DFT results

A Ga atom (bonded to 4 O; 2.96 Å from the defect) at interstitial H (charge -1; as H on metal; nearest metals Zn at 1.6 Å, Zn at 1.8 Å, Ga at 2.8 Å, Ga at 3.0 Å and In at 3.1 Å) in InGaZnO4 quenched into the amorphous state at 3 K ps⁻¹ was studied in DFT (r2SCAN) (remark: not checked against measurements; a learned potential made the glass; usually not the lowest form at this charge; without the cell's charged background, about 0.2 eV higher per unit of positive charge; with the core hole its sign may differ), where its Ga 1s binding energy shift in the initial-state approximation, relative to the Ga mean in the pristine film equals -0.01 eV and its initial-state contribution to the Ga 1s binding energy shift, referenced to the same atom with no defect present equals -0.21 eV.